Simulation summary

1. amorphous InGaZnO4, O atom (bonded to 2 In and 1 Ga; 2.60 Å from the defect) at an O vacancy (charge 0; the missing O was bonded to 3 In and 1 Zn; nearest metals In at 1.7 Å, Zn at 1.7 Å, In at 2.3 Å, In at 2.6 Å and Ga at 3.6 Å): r2SCAN meta-GGA (remark: such values missed their lab check; a learned potential made the glass) ¹⁷O quadrupole coupling C_Q (eQV_zz/h) 6.15 MHz, EFG asymmetry parameter η 0.52